First-principles data

PBE0-D3(BJ)//ωB97X-D3(BJ) predicts that the loss of Cl⁻ from InCl2(OH2) on gas-phase electron attachment to leave neutral InCl(OH2) (remark: not checked against measurements) has a reaction threshold energy from thermochemistry at 0 K of -1.37 eV. HSE06 on r2SCAN geometries gives a Zn atom (neighbours O at 1.97, 1.99, 2.02 and 2.09 Å; nearest metal Ga at 2.92 Å; 3.9 Å from the defect) at an O vacancy (charge +1; the missing O was bonded to 1 In, 1 Ga and 1 Zn; nearest metals Ga at 1.6 Å, Zn at 2.4 Å, In at 3.3 Å, Zn at 3.3 Å and Zn at 3.4 Å) in a-InGaZnO4 at a low density of 5.24 g/cm³ (remark: a learned potential made the glass; this form is never the stable one in HSE06) a s-projected atomic spin population (PAW sphere) of 0.004 electrons, a p-electron spin moment of the atom within its PAW sphere of 0.000 electrons and a local d spin magnetization in the PAW sphere of 0.002 electrons. ωB97M-V//r2SCAN+rVV10 predicts that the reaction O-H* + Hf(OtBu)4 → O-Hf(OtBu)3* + tBuOH (Hf(OtBu)4 = tetrakis(tert-butoxo)hafnium) at a full inhibitor layer of (dimethylamino)trimethylsilane (bound by SiMe3(NMe2) + H* → SiC3H9* + C2H7N; 2.5 per nm²), less one molecule per cell, on a-HfO2 with a surface OH coverage of 6.7 per nm² (1.19 nm² supercell) (remark: not checked against measurements; one patch of a glass that a learned potential made) has a saddle-point energy relative to the isolated reactants of 0.12 eV, a transition-state energy difference between the inhibited and uninhibited surfaces (inhibited − uninhibited, each at its best site) of 2.24 eV, an energy of the adsorbed products relative to the separated reactants of -0.25 eV and a ΔEr for non-interacting reactants going to non-interacting products of -0.47 eV. B2GP-PLYP-D3(BJ)//ωB97X-D3(BJ) predicts that the gas-phase dissociative ionization e⁻ + InMe2(acac) → InMe(acac) + CH3⁺ + 2 e⁻ (acac: acetylacetonato) (remark: not checked against measurements) has a reaction threshold energy from thermochemistry at 0 K of 12.54 eV. r2SCAN+rVV10 gives polar orthorhombic (Pca21) ZrO2 with Gd on 6.25% of the cation sites, Ti on 3.12% of the cation sites and compensating vacancies on 1.56% of the O sites (stress-free, one quasi-random Zr29Gd2TiO63 cell, single domain, axis 1 the long one and 3 along the polarization as counted from fluorite) (remark: not checked against measurements) a piezoelectric strain coefficient d33,f of a laterally clamped film, along c of -3.91 pm/V. LC-ωPBE-D3(BJ)/SMD//B3LYP-D4 with no outer waters predicts that [Ga(H2O)6]³⁺(aq) + NH2OH(aq) ⇌ [Ga(NH2OH)(H2O)5]³⁺(aq) + H2O (ligand, in any protonation state: hydroxylamine) (remark: the same calculation in ωB97M-V/SMD missed its lab check; the method's mean absolute error on like measurements is 8.8 log units) has a log10 K_assoc at T = 25 °C of 6.3. RPBE predicts that interstitial N in Ru [P63/mmc] (remark: not checked against measurements) has a site energy of N relative to its most favourable site, E_f − E_f,min of 0.00 eV. hybrid DFT (HSE06) predicts that a Si dangling bond (Si_3≡Si•) with added H near the Al2O3/Si(001) interface (0.9 Å inside the Si from interface 1, where its top (001) surface meets Al2O3) (remark: one site in one model; shallow levels aren't counted; a lower structure may be missing) has a stable defect charge state q from VBM to CBM of Si of 0.00 e. HSE06 (partly with r2SCAN force constants) + T-matrix and Boltzmann transport predicts that Pb on Si's site in 4H-SiC [P63mc] (4H polytype, hexagonal (h) Si site, neutral, averaged over directions) (remark: the same calculation in r2SCAN missed its lab check; from a small supercell, whose images affect the defect strongly) has a κL at 300 K with 1 × 10¹⁷ defects/cm³ of 464 W/(m K), a lattice thermal conductivity at 300 K for a defect concentration of 1 × 10¹⁸ cm⁻³ of 423 W/(m K), a phonon contribution to the thermal conductivity at 300 K with 1 × 10¹⁹ defects per cm³ of 311 W/(m K) and a lattice thermal conductivity (LTC) with 1 × 10^20 defects/cm^3 at T = 300 K of 142 W/(m K). PBEsol on r2SCAN geometries gives an O vacancy (3.3 Å into the amorphous HfO2 from the electrode's outer plane; nearest its centre are O at 2.2 Å, Hf at 2.3 Å and O at 2.4 Å) in a stack of metal-insulator-metal structure with Ru(0001) electrodes and an amorphous HfO2 dielectric (remark: atoms' shifts narrowly missed their lab check; one small model of the interface; the stack has a lower, rebuilt form) a defect-induced Ru 3d BE shift without final-state effects (mean of 2 atoms 3.5 Å from the defect center) of 0.03 eV, an initial-state O 1s XPS shift produced by the defect at a single atomic site 3.6 Å from its center of 0.22 eV and an initial-state Ru 3d XPS shift produced by the defect at a single atomic site 3.6 Å from its center of 0.02 eV. HSE06-D3(BJ)//r2SCAN+rVV10 gives the reaction Si-H* + HfCl4 → Si-HfCl3* + HCl (ligand exchange on a hydrogen-ended surface) on Si(111), with one H on each top Si atom (1.15 nm² cell) (remark: not checked against measurements) an activation energy from the adsorbed state of 1.96 eV, an energy of the transition state above the separated reactants of 1.39 eV, an Eb,rev referenced to the adsorbed products of 0.38 eV and a maximum uphill energy along the full pathway through desorption, from any state to any later one of 1.96 eV. PBEsol ΔSCF on r2SCAN+rVV10 geometries predicts that a surface Al atom (bonded to 6 Ru and 2 Al, and to Mo of the adsorbate; 0.3 Å below the adsorbate-free surface's top heavy atom) beside intact adsorbed MoCl5 on bare RuAl(110) (coverage 1.00 per nm²) (remark: its lab check passed, but had no case like this; its calibration, in a metal, may not carry over; at best metastable, as a reacted form is lower) has an Al 2p3/2 binding energy (referenced to the Fermi level, calibrated to one measured line) of 71.50 eV. transition-state theory on r2SCAN+rVV10 predicts that the reaction [C4H9S]* + WCl5 → Cl* + [C4H9S]WCl4 at a full inhibitor layer of butanethiol (bound by BuSH → C4H9S* + ½ H2; 5.6 per nm²), less one molecule per cell, on clean TiN(100) surface (supercell area 1.78 nm², p_gas = 10 Pa) (remark: not checked against measurements; from a constrained structure, not a true saddle; in the adsorbed product the ligand only bridges to the surface; other bonds change too; the reference layer relaxed to a lower form; the top may be a constrained point on the way into the layer; with estimated vibrations) has a log10(k_rev/s⁻¹) at 400 °C of 5.0. HISS gives the O-site N dopant in amorphous InGaZnO (In/Ga/Zn = 4/1/1) (O site with Zn–O = 2.02 Å and In–O = 2.16, 2.16, 2.39 Å before defect formation) (remark: a learned potential made the glass; not checked against measurements, and a related check on crystals missed; one site in one model) an O vacancy filling energy relative to ½N2 (q = 0 empty, q = -1 filled, EF at the CBM, negative if exothermic) of -0.02 eV and an O vacancy filling energy relative to ½N2 (q = +2 empty, q = -1 filled, EF at the CBM, negative if exothermic) of -0.05 eV. optB88-vdW//r2SCAN+rVV10 predicts that RuO4 adsorbed on a full inhibitor layer of benzotriazole (bound by benzotriazole → C6H4N3* + ½ H2; 4.7 per nm²) on bare Cu(111) slab (1.48 nm² supercell) (remark: not checked against measurements; it binds more strongly between the inhibitors; the adsorbed precursor is ionized, so this holds only at about one per cell) has an adsorption energy for molecular (undissociated) adsorption, negative if favorable of -0.76 eV. PBE0-D3(BJ)//ωB97X-D3(BJ) predicts that the gas-phase dissociation TiCpF → TiCp + F (remark: not checked against measurements; a ground state's spin is unsure) has a dissociation energy at 0 K of 6.60 eV.